## BaZrF6 in Fm-3m
r²SCAN results
density ρ: 2.89 g/cm3
decomposition energy (negative if stable): 82 meV atom⁻¹
cohesive energy Ec: 5.72 eV atom⁻¹

## Mn2Zn in I4/mmm
r²SCAN results
density ρ: 6.80 g/cm3
cohesive energy Ec: 2.74 eV atom⁻¹
total DOS at the Fermi energy: 0.629 per eV per atom

## monoclinic Ba2Ge2Bi in P21/m
r²SCAN results
density ρ: 6.02 g/cm3
decomposition energy (negative if stable): 97 meV atom⁻¹
cohesive energy Ec: 3.54 eV atom⁻¹
total DOS at the Fermi energy: 0.32 per eV per atom

## Ca3SiSe5 in P42/mcm
r²SCAN results
density ρ: 3.45 g/cm3
decomposition energy (negative if stable): 165 meV atom⁻¹
cohesive energy Ec: 4.18 eV atom⁻¹

## La4CuMn3P3O4Te in P4/nmm
r²SCAN results
density ρ: 5.88 g/cm3
decomposition energy (negative if stable): 8 meV atom⁻¹
cohesive energy Ec: 5.53 eV atom⁻¹

## cubic Au2Bi in Fd-3m, spin-paired calculation
r²SCAN results
density ρ: 15.49 g/cm3
cohesive energy Ec: 3.02 eV atom⁻¹
total DOS at the Fermi energy: 0.211 per eV per atom
measured: Au2Bi (maldonite, Fd-3m): density 15.5 g/cm³

## tetragonal ScWCu2C in P4/nmm
r²SCAN results
density ρ: 9.52 g/cm3
decomposition energy (negative if stable): 116 meV atom⁻¹
cohesive energy Ec: 5.67 eV atom⁻¹
total DOS at the Fermi energy: 0.33 per eV per atom

## TiNi2Si2Bi in P4mm
r²SCAN results
density ρ: 7.35 g/cm3
decomposition energy (negative if stable): 188 meV atom⁻¹
cohesive energy Ec: 4.68 eV atom⁻¹
total DOS at the Fermi energy: 0.60 per eV per atom

## rhombohedral ordered Cs0.6Rb0.4Au in R-3m
r²SCAN results
density ρ: 5.66 g/cm3
decomposition energy (negative if stable): 65 meV atom⁻¹
cohesive energy Ec: 2.34 eV atom⁻¹

## hexagonal B2O2S in P63/m
r2SCAN+rVV10 results
density ρ: 1.85 g/cm3
decomposition energy (negative if stable): 53 meV atom⁻¹
cohesive energy Ec: 6.10 eV atom⁻¹

## monoclinic TiVO4(NO3) in P21/m
r2SCAN+rVV10 results
density ρ: 2.92 g/cm3
decomposition energy (negative if stable): 39 meV atom⁻¹
cohesive energy Ec: 5.40 eV atom⁻¹

## tetragonal Th2Co3P2N2 in I4mm
r2SCAN+rVV10 results
density ρ: 9.70 g/cm3
cohesive energy Ec: 6.04 eV atom⁻¹
total DOS at the Fermi energy: 0.427 per eV per atom

## hexagonal Zr2Nb6Mn9Be2 in P-6m2, spin-paired calculation
r²SCAN results
density ρ: 7.96 g/cm3
cohesive energy Ec: 4.48 eV atom⁻¹
total DOS at the Fermi energy: 0.79 per eV per atom

## tetragonal Ag16Zn15MnF48 in I4/mmm
r²SCAN results
density ρ: 6.01 g/cm3
decomposition energy (negative if stable): 45 meV atom⁻¹
cohesive energy Ec: 3.42 eV atom⁻¹

## tetragonal Ba4CuO4 in P4/nmm
r²SCAN results
density ρ: 6.14 g/cm3
decomposition energy (negative if stable): 30 meV atom⁻¹
cohesive energy Ec: 5.02 eV atom⁻¹
total DOS at the Fermi energy: 0.05 per eV per atom

## rhombohedral YHf3N3 in R3m
r²SCAN results
density ρ: 11.29 g/cm3
decomposition energy (negative if stable): 9 meV atom⁻¹
cohesive energy Ec: 7.07 eV atom⁻¹
total DOS at the Fermi energy: 0.29 per eV per atom

## orthorhombic CuCd2O3 in Immm
r2SCAN+U results
density ρ: 7.73 g/cm3
decomposition energy (negative if stable): 103 meV atom⁻¹

## monoclinic SnF3 in P21/m
r2SCAN+rVV10 results
density ρ: 4.58 g/cm3
cohesive energy Ec: 4.17 eV atom⁻¹

## monoclinic Mg3ZrO5 in Pc
r²SCAN results
density ρ: 4.29 g/cm3
decomposition energy (negative if stable): 38 meV atom⁻¹
cohesive energy Ec: 5.97 eV atom⁻¹

## Ga3VO6 in P-1
r2SCAN+U results
density ρ: 5.53 g/cm3
decomposition energy (negative if stable): 3 meV atom⁻¹

## monoclinic MnCuZnP2 in Pm
r2SCAN+rVV10 results
density ρ: 5.92 g/cm3
decomposition energy (negative if stable): 187 meV atom⁻¹
cohesive energy Ec: 3.45 eV atom⁻¹
total DOS at the Fermi energy: 0.28 per eV per atom

## VSb2Se7 in P-1
r2SCAN+rVV10 results
density ρ: 5.07 g/cm3
decomposition energy (negative if stable): 41 meV atom⁻¹
cohesive energy Ec: 3.31 eV atom⁻¹

## tetragonal NaAlTe2 in I-42d
r²SCAN results
density ρ: 3.74 g/cm3
decomposition energy (negative if stable): -6 meV atom⁻¹
cohesive energy Ec: 3.14 eV atom⁻¹

## triclinic LiSc2VN4 in P-1, spin-paired calculation
r²SCAN results
density ρ: 4.08 g/cm3
cohesive energy Ec: 5.72 eV atom⁻¹

## monoclinic ScMnInBi3 in P2
r2SCAN+rVV10 results
density ρ: 9.17 g/cm3
decomposition energy (negative if stable): 145 meV atom⁻¹
cohesive energy Ec: 3.17 eV atom⁻¹
total DOS at the Fermi energy: 0.60 per eV per atom

## monoclinic SrNiC in C2/m
r²SCAN results
density ρ: 4.75 g/cm3
decomposition energy (negative if stable): 48 meV atom⁻¹
cohesive energy Ec: 4.80 eV atom⁻¹
total DOS at the Fermi energy: 0.33 per eV per atom

## P4S10 in R3
r2SCAN+rVV10 results
density ρ: 1.77 g/cm3
decomposition energy (negative if stable): 29 meV atom⁻¹
cohesive energy Ec: 3.39 eV atom⁻¹
measured: P4S10 (P-1): density 2.09 g/cm³ (290 K)

## monoclinic CaRuSb2Te6 in P2/m
r²SCAN results
density ρ: 5.96 g/cm3
decomposition energy (negative if stable): 142 meV atom⁻¹
cohesive energy Ec: 3.13 eV atom⁻¹

## ScIn5S4 in P2/m
r2SCAN+rVV10 results
density ρ: 4.85 g/cm3
decomposition energy (negative if stable): 40 meV atom⁻¹
cohesive energy Ec: 3.84 eV atom⁻¹
total DOS at the Fermi energy: 0.11 per eV per atom

## CuHg3AlO5 in P21
r²SCAN results
density ρ: 8.67 g/cm3
decomposition energy (negative if stable): 18 meV atom⁻¹
cohesive energy Ec: 3.47 eV atom⁻¹

## Sr2Sc2Se5 in C2/c
r²SCAN results
density ρ: 4.35 g/cm3
cohesive energy Ec: 4.76 eV atom⁻¹

## tetragonal Cs2TlCoICl5 in I4/mmm
r2SCAN+rVV10 results
density ρ: 4.47 g/cm3
cohesive energy Ec: 3.16 eV atom⁻¹